crystal & symmetry & case & theory & remark & result \\
\hline
Ga$_2$TeS & - & S$_{Te}$[0] in a sheet, supercell size: 32 atoms & DFT-r2SCAN & doubtful & ionization energy 5.81 eV \\
(100) LiBaBi surface & P4/nmm & film 7.5 angstroms in thickness & PET-OMAD-S (machine-learned potential) & - & surface energy 0.59 J/m2 \\
(100) Al$_5$P$_2$Sb$_3$ surface & Imm2 & film 8.3 angstroms in thickness & DFT-r2SCAN & - & electron affinity 4.06 eV \\
Hf$_2$V$_3$Pt & R$\bar{3}$m & Zn$_{Pt}$, sublattice concentration 1/4 & DFT-r2SCAN & - & density of states within about 0.4 eV of the Fermi level 0.869 states/eV per atom \\
Ag3Cu4 & I4/mmm & (100) surface, 5.7 Å film & DFT-r2SCAN & - & calculated band gap 0.00 eV \\
Pd$_5$AgSn$_3$ & P6$_3$/mcm & V$_{Sn}$[0], 36-atom supercell, referenced to the pure elements & r2SCAN+SOC & doubtful: it includes the strain energy of another functional's geometry & formation energy 1.55 eV \\
MgHgZn2S4 & R3m & (11-20) surface, 3.9 Å film & DFT-PBEsol & - & calculated band gap 2.55 eV \\
(100) LaPdAgSn$_2$ surface & P4/nmm & film 6.8 angstroms in thickness & DFT-HSE06 & - & density of states within about 0.2 eV of the Fermi level 0.564 states/eV per atom \\